Relaxed structures from a DFT study of Be on Si's site at the perfect screw dislocation in Si (Fd-3m)

They can include metastable forms and reference structures, such as a clean host or a free molecule. Learned potentials proposed many of the starting structures, and made any amorphous part.

The defect in the dipole's cell (BeSi575, charge -1, net moment 1 μB), relaxed in r2SCAN:
576
Lattice="20.3435 -18.8596 1.9249 19.8426 18.8596 -1.9245 0 0 15.3992" pbc="T T T"
Si 28.892 9.815 -0.955
Si 13.282 8.965 -0.693
Si 26.659 9.068 -0.734
Si 13.28 6.609 -0.629
Si 15.502 9.773 -0.553
Si 24.41 13.008 -0.573
Si 17.766 5.875 -0.463
Si 24.446 5.921 -0.534
Si 19.985 6.681 -0.452
Si 19.973 9.038 -0.493
Si 22.195 9.843 -0.535
Si 15.497 12.131 -0.521
Si 22.186 12.202 -0.483
Si 17.716 12.933 -0.443
Si 17.796 3.521 -0.324
Si 17.691 15.289 -0.311
Si 19.903 16.103 -0.288
Si 13.574 -0.453 0.047
Si 15.74 0.363 -0.032
Si 39.037 0.383 0.011
Si 19.835 18.455 -0.043
Si 5.589 0.44 0.081
Si 28.977 0.495 0.305
Si 24.671 -3.5 0.385
Si 13.507 -2.812 0.357
Si 5.483 2.784 0.358
Si 34.512 3.477 0.401
Si 26.899 -2.694 0.521
Si 32.292 2.665 0.544
Si 11.32 -3.701 0.643
Si 7.716 3.507 0.606
Si 11.308 -6.02 0.718
Si 7.71 5.882 0.7
Si 29.148 -6.665 0.826
Si 30.018 6.672 0.848
Si 30.023 9.03 0.922
Si 9.055 -6.686 1.044
Si 9.925 6.653 1.046
Si 9.926 9.017 0.965
Si 31.359 -5.884 1.177
Si 31.334 -3.508 1.23
Si 27.766 3.675 1.238
Si 27.769 5.997 1.17
Si 12.162 9.763 1.187
Si 25.547 9.848 1.239
Si 12.206 2.677 1.347
Si 14.411 5.843 1.343
Si 25.544 12.213 1.301
Si 6.76 -2.665 1.379
Si 16.634 6.644 1.437
Si 23.329 6.704 1.402
Si 16.625 9.001 1.388
Si 23.32 9.063 1.372
Si 18.846 9.805 1.432
Si 14.375 12.917 1.392
Si 4.54 -3.488 1.502
Si 33.565 -2.794 1.529
Si 25.583 2.788 1.522
Si 14.428 3.485 1.489
Si 21.109 5.902 1.479
Si 18.835 12.161 1.476
Si 21.053 12.967 1.466
Si 10.286 -0.549 1.602
Si 18.923 2.735 1.634
Si 21.136 3.545 1.609
Si 21.022 15.321 1.607
Si 33.45 -0.443 1.81
Si 25.56 0.426 1.808
Si 16.79 -0.431 1.95
Si 23.38 -0.382 1.898
Si 2.185 0.414 1.908
Si 12.406 0.353 1.881
Si 18.999 0.384 1.897
Si 35.682 0.359 1.923
Si 6.671 -0.34 2.028
Si 19.146 -16.125 2.183
Si 21.36 -15.309 2.203
Si 21.293 -3.537 2.201
Si 16.838 -2.784 2.181
Si 23.507 -2.724 2.243
Si 21.344 -12.953 2.332
Si 19.095 -6.698 2.335
Si 21.315 -5.892 2.343
Si 14.624 -3.588 2.287
Si 35.647 2.704 2.271
Si 4.356 3.573 2.284
Si 16.88 -12.218 2.375
Si 23.563 -12.149 2.406
Si 16.878 -9.86 2.423
Si 23.568 -9.791 2.437
Si 19.099 -9.055 2.379
Si 14.635 -5.943 2.418
Si 14.656 -13.02 2.469
Si 25.798 -6.626 2.507
Si 10.154 -2.773 2.511
Si 12.415 -9.089 2.623
Si 25.788 -8.982 2.573
Si 12.419 -6.741 2.63
Si 28.056 -3.493 2.57
Si 31.152 3.502 2.57
Si 28.035 -5.861 2.693
Si 8.812 2.866 2.654
Si 31.15 5.86 2.707
Si 28.831 0.57 2.809
Si 8.707 0.56 2.93
Si 28.894 9.83 2.902
Si 7.934 -5.867 3.036
Si 11.059 5.848 3.039
Si 32.504 -6.745 3.097
Si 28.908 2.873 3.091
Si 26.663 9.074 3.144
Si 7.944 -3.497 3.155
Si 30.266 -2.768 3.206
Si 11.062 3.482 3.179
Si 13.285 6.633 3.227
Si 26.665 6.717 3.153
Si 13.277 8.995 3.162
Si 24.444 5.927 3.324
Si 15.503 9.781 3.297
Si 22.192 9.837 3.312
Si 15.493 12.138 3.329
Si 24.406 12.998 3.266
Si 34.701 -3.585 3.442
Si 24.465 3.571 3.444
Si 17.759 5.868 3.385
Si 19.98 6.675 3.394
Si 19.97 9.032 3.355
Si 22.184 12.195 3.365
Si 17.712 12.94 3.409
Si 3.389 -2.719 3.485
Si 15.569 2.697 3.471
Si 17.786 3.511 3.521
Si 17.685 15.297 3.544
Si 36.915 -2.785 3.555
Si 22.254 2.765 3.555
Si 19.898 16.106 3.567
Si 26.792 -0.336 3.707
Si 3.233 -0.379 3.822
Si 20.12 -0.402 3.846
Si 36.863 -0.431 3.793
Si 15.612 0.355 3.825
Si 22.315 0.414 3.811
Si 39.071 0.382 3.841
Si 19.824 18.457 3.836
Si 13.385 -0.46 3.928
Si 5.4 0.435 3.899
Si 32.505 0.358 3.872
Si 22.488 -16.095 4.101
Si 18.023 -15.346 4.143
Si 17.96 -3.568 4.121
Si 20.173 -2.754 4.096
Si 30.388 -0.55 4.143
Si 24.65 -3.484 4.234
Si 13.493 -2.804 4.206
Si 5.469 2.793 4.209
Si 18.005 -12.989 4.278
Si 24.686 -12.933 4.333
Si 20.225 -12.181 4.267
Si 20.223 -9.823 4.306
Si 22.445 -9.017 4.347
Si 15.76 -6.724 4.33
Si 22.445 -6.657 4.294
Si 17.978 -5.923 4.253
Si 26.871 -2.666 4.349
Si 34.515 3.488 4.258
Si 13.539 -12.237 4.44
Si 15.76 -9.081 4.364
Si 24.667 -5.848 4.387
Si 32.294 2.683 4.399
Si 26.909 -12.151 4.503
Si 13.541 -9.885 4.503
Si 26.912 -9.796 4.514
Si 11.26 -3.525 4.457
Si 7.655 3.683 4.493
Si 11.267 -5.9 4.554
Si 7.669 6.002 4.566
Si 29.15 -6.685 4.685
Si 30.018 6.66 4.695
Si 29.142 -9.044 4.76
Si 9.93 9.023 4.817
Si 30.019 9.021 4.769
Si 9.051 -6.667 4.903
Si 9.922 6.665 4.891
Si 31.402 -6.02 5.012
Si 27.801 5.893 5.035
Si 31.41 -3.7 5.082
Si 27.811 3.522 5.126
Si 12.16 9.774 5.064
Si 25.532 9.873 5.088
Si 6.768 -2.697 5.201
Si 12.216 2.647 5.225
Si 14.411 5.83 5.191
Si 16.625 9 5.237
Si 23.314 9.064 5.223
Si 25.53 12.226 5.156
Si 4.545 -3.504 5.34
Si 14.437 3.467 5.343
Si 21.101 5.904 5.328
Si 16.634 6.64 5.287
Si 23.319 6.707 5.253
Si 18.848 9.805 5.281
Si 18.837 12.163 5.324
Si 14.379 12.913 5.253
Si 21.058 12.97 5.315
Si 33.594 -2.812 5.381
Si 25.584 2.785 5.375
Si 8.686 0.529 5.453
Si 18.913 2.735 5.479
Si 21.125 3.548 5.456
Si 21.03 15.328 5.456
Si 25.693 0.438 5.644
Si 33.658 -0.453 5.708
Si 6.565 -0.373 5.734
Si 23.469 -0.373 5.749
Si 18.981 0.383 5.72
Si 16.788 -0.435 5.752
Si 2.188 0.412 5.809
Si 35.823 0.359 5.781
Si 12.305 0.322 5.875
Si 19.159 -16.126 6.028
Si 21.371 -15.316 6.049
Si 16.831 -2.785 6.021
Si 14.62 -3.593 6.132
Si 21.297 -3.53 6.056
Si 23.513 -2.716 6.104
Si 35.67 2.7 6.113
Si 4.353 3.572 6.14
Si 21.352 -12.96 6.18
Si 16.882 -12.212 6.227
Si 19.101 -9.05 6.232
Si 19.097 -6.694 6.188
Si 21.317 -5.886 6.196
Si 14.66 -13.014 6.328
Si 23.571 -12.156 6.256
Si 16.879 -9.854 6.276
Si 23.567 -9.799 6.286
Si 14.634 -5.948 6.259
Si 12.408 -9.086 6.446
Si 25.794 -9.016 6.417
Si 12.41 -6.73 6.432
Si 25.79 -6.654 6.351
Si 28.012 -3.502 6.396
Si 8.82 2.752 6.36
Si 31.123 3.481 6.441
Si 28.014 -5.869 6.538
Si 10.164 -2.883 6.504
Si 31.134 5.851 6.558
Si 30.358 -0.582 6.652
Si 28.89 9.818 6.748
Si 10.268 -0.577 6.779
Si 7.917 -5.862 6.895
Si 30.259 -2.89 6.926
Si 11.042 5.843 6.882
Si 32.501 -6.732 7
Si 7.915 -3.497 7.034
Si 11.03 3.475 7.002
Si 26.654 6.729 6.961
Si 13.283 8.962 7.007
Si 26.656 9.076 6.969
Si 28.91 2.76 7.066
Si 13.28 6.607 7.071
Si 15.502 9.772 7.147
Si 24.41 13.008 7.128
Si 17.767 5.874 7.237
Si 24.441 5.925 7.167
Si 19.986 6.68 7.248
Si 19.974 9.037 7.207
Si 22.196 9.842 7.165
Si 15.496 12.131 7.183
Si 22.186 12.201 7.218
Si 34.702 -3.593 7.308
Si 3.406 -2.722 7.329
Si 15.586 2.704 7.331
Si 24.456 3.57 7.294
Si 17.715 12.934 7.26
Si 36.911 -2.785 7.417
Si 22.244 2.765 7.398
Si 17.798 3.52 7.377
Si 17.686 15.29 7.396
Si 19.899 16.103 7.416
Si 32.386 0.314 7.579
Si 22.293 0.412 7.626
Si 13.576 -0.453 7.746
Si 3.358 -0.378 7.686
Si 20.088 -0.403 7.678
Si 26.662 -0.375 7.687
Si 36.865 -0.435 7.696
Si 15.744 0.362 7.668
Si 39.053 0.383 7.716
Si 19.826 18.454 7.672
Si 5.585 0.439 7.783
Si 20.161 -2.754 7.944
Si 22.484 -16.093 7.963
Si 18.036 -15.341 7.988
Si 17.949 -3.564 7.969
Si 28.776 0.538 7.961
Si 18.012 -12.986 8.125
Si 20.23 -12.181 8.113
Si 22.441 -6.664 8.144
Si 17.969 -5.921 8.103
Si 24.649 -3.505 8.086
Si 13.508 -2.811 8.057
Si 5.481 2.783 8.059
Si 34.519 3.467 8.095
Si 24.688 -12.932 8.193
Si 20.224 -9.825 8.154
Si 15.753 -9.082 8.215
Si 22.445 -9.021 8.195
Si 15.749 -6.724 8.182
Si 24.663 -5.864 8.235
Si 26.869 -2.699 8.23
Si 32.3 2.644 8.219
Si 13.524 -12.23 8.291
Si 11.321 -3.7 8.343
Si 7.715 3.506 8.306
Si 26.903 -12.132 8.402
Si 13.525 -9.865 8.35
Si 26.908 -9.781 8.392
Si 11.308 -6.019 8.419
Si 7.709 5.881 8.401
Si 29.144 -6.674 8.532
Si 30.016 6.668 8.55
Si 29.144 -9.037 8.612
Si 30.022 9.028 8.623
Si 9.055 -6.683 8.745
Si 9.925 6.649 8.746
Si 9.925 9.013 8.666
Si 31.36 -5.906 8.877
Si 27.757 3.682 8.944
Si 27.765 6.001 8.87
Si 12.16 9.758 8.887
Si 25.547 9.848 8.943
Si 31.342 -3.535 8.974
Si 12.206 2.677 9.047
Si 14.411 5.843 9.044
Si 25.544 12.213 9.004
Si 6.759 -2.665 9.079
Si 16.634 6.644 9.137
Si 23.329 6.705 9.106
Si 16.625 9.001 9.089
Si 23.319 9.063 9.074
Si 18.846 9.805 9.132
Si 14.37 12.915 9.096
Si 4.54 -3.488 9.203
Si 33.572 -2.805 9.232
Si 25.572 2.79 9.223
Si 14.428 3.485 9.189
Si 21.109 5.901 9.181
Si 18.834 12.161 9.177
Si 21.052 12.966 9.167
Si 10.287 -0.549 9.302
Si 18.924 2.734 9.336
Si 21.137 3.544 9.314
Si 21.021 15.321 9.309
Si 33.458 -0.461 9.532
Si 25.507 0.431 9.529
Si 23.343 -0.383 9.608
Si 2.178 0.412 9.617
Si 12.408 0.353 9.58
Si 19.001 0.384 9.603
Si 35.681 0.353 9.62
Si 16.792 -0.431 9.653
Si 6.671 -0.34 9.729
Si 19.151 -16.124 9.885
Si 21.363 -15.309 9.904
Si 21.286 -3.54 9.903
Si 16.838 -2.785 9.883
Si 23.497 -2.725 9.949
Si 21.345 -12.953 10.033
Si 19.092 -6.701 10.035
Si 21.311 -5.895 10.044
Si 14.625 -3.588 9.988
Si 35.646 2.698 9.972
Si 4.354 3.571 9.985
Si 16.879 -12.222 10.074
Si 23.564 -12.151 10.106
Si 16.876 -9.863 10.123
Si 23.566 -9.793 10.137
Si 19.098 -9.058 10.079
Si 14.635 -5.944 10.118
Si 14.655 -13.028 10.166
Si 25.793 -6.631 10.207
Si 10.155 -2.773 10.211
Si 12.415 -9.09 10.324
Si 25.785 -8.986 10.273
Si 12.419 -6.741 10.33
Si 28.046 -3.498 10.27
Si 31.152 3.475 10.265
Si 28.027 -5.865 10.394
Si 8.812 2.866 10.353
Si 31.152 5.841 10.399
Si 28.829 0.538 10.456
Si 8.708 0.56 10.63
Si 28.894 9.829 10.602
Si 7.934 -5.866 10.737
Si 11.059 5.848 10.74
Si 32.501 -6.752 10.806
Si 28.909 2.841 10.774
Si 26.665 9.068 10.847
Si 7.945 -3.497 10.855
Si 30.246 -2.755 10.903
Si 11.061 3.481 10.88
Si 13.284 6.634 10.927
Si 26.67 6.708 10.861
Si 13.275 8.996 10.864
Si 24.446 5.926 11.027
Si 15.502 9.78 10.997
Si 22.192 9.836 11.013
Si 15.49 12.137 11.031
Si 24.407 12.998 10.967
Si 17.76 5.867 11.085
Si 19.98 6.675 11.095
Si 19.971 9.032 11.055
Si 22.184 12.194 11.065
Si 17.71 12.94 11.109
Si 34.686 -3.588 11.16
Si 3.388 -2.72 11.186
Si 15.569 2.697 11.171
Si 17.786 3.511 11.222
Si 24.471 3.571 11.154
Si 17.681 15.297 11.245
Si 36.901 -2.786 11.262
Si 22.259 2.764 11.26
Si 19.894 16.106 11.267
Si 26.791 -0.34 11.386
Si 3.234 -0.38 11.525
Si 36.819 -0.435 11.517
Si 15.613 0.355 11.526
Si 22.317 0.414 11.533
Si 19.816 18.456 11.536
Si 13.386 -0.46 11.628
Si 20.122 -0.402 11.558
Si 32.423 0.323 11.56
Si 5.4 0.435 11.601
Si 39.04 0.378 11.555
Si 22.486 -16.097 11.804
Si 18.02 -15.349 11.843
Si 17.96 -3.569 11.823
Si 20.173 -2.754 11.8
Si 24.653 -3.486 11.932
Si 13.493 -2.804 11.906
Si 30.3 -0.567 11.878
Si 5.469 2.793 11.91
Si 18.003 -12.992 11.978
Si 24.684 -12.935 12.034
Si 20.224 -12.183 11.967
Si 20.222 -9.824 12.006
Si 22.444 -9.018 12.047
Si 15.759 -6.727 12.031
Si 22.444 -6.659 11.994
Si 17.978 -5.924 11.954
Si 34.501 3.477 11.956
Si 13.537 -12.244 12.137
Si 15.758 -9.084 12.064
Si 24.666 -5.849 12.088
Si 26.873 -2.666 12.055
Si 32.283 2.657 12.101
Si 26.907 -12.154 12.203
Si 13.54 -9.89 12.202
Si 26.909 -9.8 12.214
Si 11.26 -3.526 12.157
Si 7.655 3.683 12.193
Si 11.267 -5.9 12.254
Si 7.669 6.002 12.266
Si 29.145 -6.692 12.384
Si 30.023 6.651 12.39
Si 29.138 -9.048 12.46
Si 9.929 9.024 12.517
Si 30.021 9.014 12.465
Si 9.051 -6.668 12.602
Si 9.922 6.666 12.592
Si 31.391 -6.017 12.711
Si 27.815 5.865 12.735
Si 31.365 -3.703 12.796
Si 27.838 3.485 12.835
Si 12.157 9.78 12.765
Si 25.533 9.87 12.789
Si 6.769 -2.697 12.9
Si 12.215 2.647 12.924
Si 14.41 5.831 12.891
Si 16.625 8.999 12.936
Si 23.315 9.064 12.924
Si 25.53 12.224 12.855
Si 4.547 -3.504 13.04
Si 14.436 3.468 13.043
Si 21.102 5.904 13.029
Si 16.633 6.64 12.987
Si 23.321 6.706 12.955
Si 18.848 9.804 12.98
Si 18.838 12.162 13.022
Si 14.374 12.915 12.952
Si 21.059 12.97 13.013
Si 33.552 -2.82 13.09
Si 25.602 2.776 13.078
Si 8.688 0.53 13.152
Si 18.915 2.735 13.181
Si 21.128 3.549 13.159
Si 21.032 15.327 13.152
Si 33.521 -0.466 13.443
Si 6.568 -0.373 13.433
Si 18.98 0.383 13.427
Si 25.751 0.433 13.359
Si 16.788 -0.435 13.455
Si 23.509 -0.372 13.461
Si 35.726 0.344 13.506
Si 2.183 0.412 13.508
Si 12.303 0.322 13.574
Si 19.15 -16.13 13.732
Si 16.831 -2.785 13.722
Si 21.365 -15.32 13.75
Si 14.62 -3.594 13.832
Si 21.305 -3.528 13.757
Si 23.524 -2.716 13.807
Si 35.647 2.693 13.819
Si 4.352 3.572 13.84
Si 21.348 -12.962 13.881
Si 16.877 -12.216 13.926
Si 19.1 -9.052 13.931
Si 19.099 -6.694 13.889
Si 21.32 -5.885 13.896
Si 14.656 -13.023 14.027
Si 23.568 -12.158 13.956
Si 16.878 -9.857 13.975
Si 23.566 -9.801 13.986
Si 25.795 -6.653 14.048
Si 14.634 -5.948 13.959
Si 12.408 -9.089 14.145
Si 25.793 -9.016 14.116
Si 12.41 -6.732 14.131
Si 28.051 -3.494 14.086
Si 8.821 2.753 14.06
Si 31.131 3.488 14.143
Si 28.016 -5.857 14.232
Si 10.164 -2.883 14.204
Be 30.342 -0.6 14.24
Si 31.14 5.852 14.256
Si 10.268 -0.577 14.479
Si 7.917 -5.862 14.594
Si 30.267 -2.743 14.605
Si 11.042 5.844 14.582
Si 32.494 -6.725 14.699
Si 7.915 -3.497 14.733
Si 11.03 3.476 14.702
Si 26.662 6.718 14.656
Si 28.943 2.727 14.788
Si 34.691 -3.59 15.005
Si 3.408 -2.721 15.026
Si 15.585 2.704 15.029
Si 24.466 3.565 14.992
Si 36.903 -2.786 15.116
Si 22.252 2.764 15.097
Si 22.312 0.41 15.325
Si 3.362 -0.377 15.381
Si 20.1 -0.403 15.379
Si 26.8 -0.365 15.394
Si 36.841 -0.436 15.388
Si 32.231 0.338 15.361
Si 20.166 -2.753 15.643
Si 22.482 -16.093 15.663
Si 18.02 -15.349 15.689
Si 17.952 -3.563 15.668
Si 18.005 -12.992 15.825
Si 20.225 -12.184 15.812
Si 22.447 -6.662 15.843
Si 17.971 -5.92 15.802
Si 24.688 -12.931 15.893
Si 20.224 -9.826 15.854
Si 15.754 -9.08 15.915
Si 22.445 -9.02 15.894
Si 15.751 -6.723 15.881
Si 24.672 -5.86 15.933
Si 13.526 -12.227 15.99
Si 13.526 -9.863 16.049
Si 26.904 -12.13 16.101
Si 26.91 -9.778 16.091
Si 29.145 -9.03 16.311
